Calculated properties

| compound | space group | system | method | remark | result |
|---|---|---|---|---|---|
| CdAl4As4Se | R3m | - | r2SCAN meta-GGA | signs depend on the cell's orientation | second-order non-linear optical coefficient d33 37.7 pm/V; second-order non-linear optical coefficient d22 -22.7 pm/V; second-order non-linear optical coefficient d31 -17.5 pm/V |
| MgBe2P2 | P-3m1 | - | r2SCAN meta-GGA | - | closest Be–P contact distance 2.21 angstrom; closest Mg–P contact distance 2.68 angstrom |
| Sr2Cu2TeO6Br2 | P21/c | - | r2SCAN meta-GGA | - | mean on-site force constant Φii of Sr 78 N/m; mean on-site force constant Φii of Cu 214 N/m; mean on-site force constant Φii of Te 697 N/m; mean on-site force constant Φii of Br 43 N/m; mean on-site force constant Φii of O 215 N/m |
| CaH4C4O6 | C2221 | - | r2SCAN meta-GGA | - | mean phonon frequency ⟨ω⟩ for Ca atoms 209 cm⁻¹; mean phonon frequency ⟨ω⟩ for H atoms 1713 cm⁻¹; mean phonon frequency ⟨ω⟩ for C atoms 937 cm⁻¹; mean phonon frequency ⟨ω⟩ for O atoms 504 cm⁻¹ |
| Cs2UO2Se2 | C2/m | at 300 K | r2SCAN+rVV10 | - | κL along a in a single 100 nm grain 0.98 W/m·K; intragrain lattice thermal conductivity along b for a grain size of 100 nm 1.8 W/m·K; lattice thermal conductivity along the c axis within a single 100 nm grain 0.74 W/m·K |
| erbium ruthenium germanide ErRu2Ge2 | I4/mmm | - | r2SCAN meta-GGA | - | pressure coefficient of the highest-frequency mode 2.8 cm-1/GPa; Grüneisen parameter of the highest-frequency mode 1.41; minimum mode Grüneisen parameter for frequencies at or above 50 cm-1 0.4; K 152 GPa |
| GaBF4 | Pnma | - | r2SCAN meta-GGA | - | mean phonon frequency ⟨ω⟩ for Ga atoms 66 cm⁻¹; mean phonon frequency ⟨ω⟩ for B atoms 890 cm⁻¹; mean phonon frequency ⟨ω⟩ for F atoms 327 cm⁻¹ |
| AgGaP2S6 | C2 | electrons in the conduction band | HSE06 with spin–orbit coupling | - | peak τ-scaled power factor σS²/τ at room temperature 4.8 ×10¹⁰ W/(m K² s); peak τ-scaled power factor σS²/τ at 600 K 9.8 ×10¹⁰ W/(m K² s); peak τ-scaled power factor σS²/τ at 900 K 14 ×10¹⁰ W/(m K² s) |